{"formula": "A15 SiV3", "sg": "No. 223", "case": "uniaxially strained by -0.8% along [111]", "xc": "DFT-PBEsol", "remark": "without LO-TO splitting", "highest zone-center phonon [cm-1]": 357}
{"formula": "tetragonal Ag3La4Zn", "sg": "No. 123", "xc": "PET-OMAD-S (machine-learned potential)", "remark": "without LO-TO splitting", "highest zone-center phonon [cm-1]": 122}
{"formula": "rhombohedral CoF6Na", "sg": "No. 148", "xc": "CHGNet 0.3.0 (machine-learned potential)", "remark": "without LO-TO splitting", "highest zone-center phonon [cm-1]": 479}
{"formula": "hexagonal Al3Hf3PtSi2", "sg": "No. 189", "xc": "DFT-PBEsol", "remark": "without LO-TO splitting", "highest zone-center phonon [cm-1]": 362}